Compound  Symmetry  Case  Theory  Remark  Result
CsAu3S2  P-3m1  P substituting for S, 1 in 12  DFT (r2SCAN)  -  theoretical width of the largest electronic gap close to E_F 1.393 eV; theoretical ε(lowest unoccupied) − ε(highest occupied) 0.715 eV
cubic thallium astatide (TlAt)  Fm-3m, no. 225  (001) facet, 7.0 Å thick film  r²SCAN+rVV10+SOC  -  IP 4.78 eV
trigonal YCu2As2(11-20) surface  P-3m1, no. 164  8.1 Å thick film  DFT (LDA)  doubtful: it includes the strain energy of another functional's geometry  surface energy 1.09 J m-2
Dion–Jacobson layered perovskite CsBiNb2O7  -  F dopant on an O site (site 4 of 4), 1 out of 28  hybrid DFT (HSE06)  doubtful: the run may have ended in a false, metastable or unconverged electronic or spin state  theoretical width of the largest electronic gap close to E_F 3.688 eV; theoretical ε(lowest unoccupied) − ε(highest occupied) 0.000 eV; net spin magnetisation per cell 0.000 Bohr magnetons; maximum site-projected spin moment 0.000 Bohr magnetons
hexagonal Co3Cu  P-6m2, no. 187  -  DFT (r2SCAN)  -  average volume per atom 10.9 Å^3/atom
rhombohedral Cu3NbS3Se  R3m, no. 160  Mg dopant on a Cu site, 1 out of 12  WC  -  net spin magnetisation per cell 0.993 Bohr magnetons; maximum site-projected spin moment 0.271 Bohr magnetons
monoclinic Sc6Se5S(010) surface  C2/m, no. 12  5.7 Å thick film  DFT (LDA)  -  density of states within about 0.2 eV of the Fermi energy 0.647 states/eV per atom
2H-tungsten ditelluride  -  -  r²SCAN+rVV10  -  average volume per atom 25.8 Å^3/atom